- gas-phase dissociation Hf(vinyl)4 → Hf(vinyl)3 + C2H3: ωB97M-V//ωB97X-D3(BJ) (remark: not checked against measurements) bond cleavage energy at 0 K 3.74 eV
- free-standing Hf0.5Zr0.5O2 slab (parent phase: polar orthorhombic Pca21, orientation: (111), cation layers: 3), polar axis c, Hf and Zr in alternate planes, with 4 × (O replaced by 2 F) on each face per 45 Å² cell: r²SCAN on r²SCAN+rVV10 geometries (remark: not checked against measurements; it may have no barrier to the lower form; only metastable) vacuum level on the side the polarization points toward minus that on the opposite side 0.17 eV
- gaseous SrH, name: strontium monohydride: ωB97M-V without VV10//ωB97X-D3(BJ) dipole moment 3.15 D
- dissociative electron attachment to gas-phase Mg(OH)2 forming OH⁻ and Mg(OH): CCSD(T)//ωB97X-D3(BJ) (remark: not checked against measurements) thermochemical threshold at 0 K 2.96 eV
- LaIr2B2C in No. 139, r2SCAN structure: hybrid DFT (HSE06) average carrier speed at the Fermi level 6.82 ×10⁵ m/s
- N diffusion into the W(110) surface, 1.8 N atoms/nm², from its most stable site up to 2.15 Å deep to that 2.15 to 4.3 Å deep: BEEF-vdW + harmonic transition-state theory on rescaled rev-vdW-DF2 geometries and vibrations log₁₀ k (T = 200 °C, k in s⁻¹) -5.0, log₁₀ k (T = 300 °C, k in s⁻¹) -1.9, log₁₀ k (T = 400 °C, k in s⁻¹) 0.3
- one F atom replacing one O atom in amorphous In-Ga-Zn oxide (In:Ga:Zn atomic ratio 2:1:3), at an O site originally bonded to Ga at 1.89 Å, In at 2.09 Å, In at 2.19 Å, Fermi level at the conduction band minimum, against ½F2 and ½O2: hybrid DFT (HSE06) (remark: a learned potential made the glass; not checked against measurements; one site in one model; may include the glass's own relaxation; in a larger cell the conduction band may take its electrons) energy of formation for charge state -1 0.93 eV
- coincidence interface of tetragonal MoSi2(110) with Si-terminated 3C-SiC(111), matched at 4:9 surface cells, rotated by 0.1°, SiC strained by -2% and -2.3%: RPBE (remark: not checked against measurements; an idealized interface) work of separation between the interfacial MoSi2 layer and the rest of the MoSi2 3.56 J/m²
- a single Al adatom at an A step (with a square microfacet), with Ge in every second site of its edge, of Al(111): transition-state theory on PBEsol with r²SCAN+rVV10's prefactor (remark: the same calculation in r2SCAN+rVV10 missed its lab check on barriers; the adatom is metastable, as it's lower once it enters or rearranges the surface; the added element's arrangement is assumed; only a scale, as the barrier is under 3 kT) k_terrace per path for hopping (T = 25 °C) 5.3e+11 s⁻¹, k_terrace per path for hopping (T = 100 °C) 7.4e+11 s⁻¹, k_terrace per path for hopping (T = 250 °C) 1.1e+12 s⁻¹, k_terrace per path for hopping (T = 400 °C) 1.4e+12 s⁻¹
- ordered Sc0.125Al0.875N in No. 8, Sn_Al, an ordered alloy, on the 2a site with 4 N neighbours at a mean 1.91 Å, in the growth that favours it most, with chemical potentials relative to the elements of 0 eV for Sn and -2.23 eV for Al: r²SCAN with HSE06 band edges (remark: the host itself is unstable; the chemical potentials are unsure; not checked against measurements) formation energy E_f of the defect with charge +1 for a Fermi level at the top of the valence band -1.04 eV, formation energy E_f of the defect with charge 0 for a Fermi level at the top of the valence band 3.12 eV, formation energy E_f of the defect with charge -1 for a Fermi level at the top of the valence band 7.33 eV, formation energy E_f of the defect with charge -2 for a Fermi level at the top of the valence band 12.54 eV, formation energy E_f of the defect with charge -3 for a Fermi level at the top of the valence band 18.08 eV, formation energy (EF = Eg/2) 1.64 eV
- interstitial K in amorphous GeO2, charge +1, mean over cells' lowest sites: DFT (r2SCAN) (remark: a learned potential made the glass) Bader charge on the K atom 0.93 e, net magnetic moment (spin) 0 μB
- SrCu2Ga in R-3m, r2SCAN structure: DFT (PBEsol) G/A (ballistic) across (0001) 0.279 ×10¹⁵ S/m², G/A (ballistic) across (10-10) 0.729 ×10¹⁵ S/m², G/A (ballistic) across (11-20) 0.715 ×10¹⁵ S/m², G/A (ballistic) across (10-11) 0.717 ×10¹⁵ S/m²
- cubic ZnTe, H_i, in its lowest form at each charge: hybrid DFT (HSE06) (remark: not checked against measurements) P_min (q = +1, EF at VBM), lowest principal value of the elastic dipole tensor Pij (P > 0 for expansion) 5.0 eV, middle eigenvalue of the elastic dipole tensor, charge state +1, EF at the valence band maximum (positive for lattice expansion) 5.0 eV, P_max(q = +1, EF = E_VBM), largest eigenvalue of the elastic dipole tensor (positive = expansion) 7.1 eV
- a single Rh adatom on Ru(0001), with a full layer of H in fcc hollows, including any reaction with the surface: RPBE (remark: the same calculation in r2SCAN+rVV10 missed its lab check; it reacts with the surface, and a lower structure may well be missing) binding energy relative to the free atom (positive = bound) 3.54 eV
- vacancy-compensated Mg-doped ZrO2 (monoclinic, P21/c) with 6.25% Mg on cation sites and 3.12% vacancies on O sites, stress-free, one quasi-random Zr30Mg2O62 cell: r²SCAN+rVV10 (remark: not checked against measurements) mean optical dielectric constant 4.72
- Si(110), with one H on each top Si atom, (tert-butyl)phosphine adsorbed, 1.25 nm² cell: transition-state theory on ωB97M-V//r²SCAN+rVV10 (remark: not checked against measurements) common logarithm of k_des in s⁻¹ for the molecularly adsorbed species leaving intact at 150 °C 12.7